formula, case, functional, remark, "log₁₀ of uptake rate on Cu(111) over hydroxylated Si3N4 (lower limit, 150 °C)", upper bound on log10 of the Cu(111):hydroxylated Si3N4 uptake-rate ratio at 150 °C
bare Cu(111) vs. the (0001) face of β-Si3N4 with 6.0 OH and 6.0 NH per nm², "initial uptake of Hf(NO3)4 with no inhibitor, 10 Pa precursor partial pressure", transition-state theory on rev-vdW-DF2//r²SCAN+rVV10 (no better than guessing on published processes), "this method missed its lab check on sticking probabilities; first steps on ideal surfaces, not a film's selectivity; the limits are for a further step that takes 1 s or no time; the slab has a lower form; this approach missed its lab check on selectivity; uptake on Cu(111) may be too high; uptake on hydroxylated Si3N4 may be too high", 0.0, 2.3